First-principles data

Crystal; Symmetry; Case; Functional; Remark; Result; measured
TlInF3 (thallium indium fluoride); C2/m, No. 12; (110)-oriented surface, film thickness 8.4 Å; HSE06; doubtful: it includes the strain energy of another functional's geometry; surface energy 0.14 J/m²; -
Sn3GeSi2; Cm, No. 8; (010)-oriented surface, film thickness: 8.5 Å, termination: H; HSE06; -; ionization energy 4.84 eV; -
zinc-blende ZnS; -; Ti-on-Zn substitution, 1 in every 16 substituted; PBEsol; -; "net spin moment of the cell 1.991 μB; largest spin moment on one atom 1.208 μB"; -
C; Fd-3m; Co substituting for C, 1 in 54; PBEsol; -; "calculated widest gap near the Fermi level 1.736 eV; calculated gap between filled and empty levels 0.000 eV"; undoped C (diamond, Fd-3m): band gap 5.4 eV (300 K)
SrNi2ZnF8; Cmmm; -; PBEsol; doubtful; electron effective mass 5.41 electron masses; -
Ag-Sn compound AgSn; I4/m, No. 87; (110)-oriented surface, film thickness 22.5 Å; r2SCAN; -; calculated band gap 0.00 eV; -
Y2Sc3AlN6 (yttrium scandium aluminum nitride); Pm, No. 6; P-on-N substitution (site 1 of 6), 1 in every 12 substituted; HSE06; -; "calculated widest gap near the Fermi level 1.112 eV; calculated gap between filled and empty levels 1.112 eV"; -
Mo-Rh-Al-Ni compound Mo8Rh4Al3Ni; I4/mmm, No. 139; -; PBEsol; -; "longitudinal speed of sound in a polycrystal 6.330 km/s; transverse speed of sound in a polycrystal 3.352 km/s; elastic Debye temperature 458.9 K"; -
Ba2Sr2SeTe3; Cmmm, No. 65; -; LAK; -; volume 40.5 Å³ per atom; -
Y2CdSe4 (yttrium cadmium selenide); I4_1/amd, No. 141; Bi-on-Se substitution, 1 in every 16 substituted; PBEsol; -; "lattice constant a 8.219 Å; lattice constant c 11.77 Å; mean distance from the doped site to its 4 nearest neighbours 3.024 Å; change in volume per atom 1.552 %"; -
Ti4MoC4N; R-3m, No. 166; W-on-Mo substitution, 1 in every 4 substituted; HSE06; -; substitution energy -0.02 eV; -
Ba4SiBr4; P-1, No. 2; -; r2SCAN; -; volume 43.9 Å³ per atom; -